| Formula | Symmetry | Method | Result |
|---|---|---|---|
| Sr2ZnHfSe5 | Cmc21 | r2SCAN+rVV10 | rigidity modulus 27.7 GPa; Young's modulus of elasticity 69.8 GPa; transverse contraction ratio 0.26; theoretical density 5.92 g cm⁻³; modulus of hydrostatic compression 47.6 GPa; universal elastic anisotropy (A_U) 0.45 |
| BiGe2La2 | Cmmm, no. 65 | r2SCAN+rVV10 | real part ε_1 of the complex permittivity for 633 nm light 2.1; imaginary part of the dielectric function at 633 nm 22 |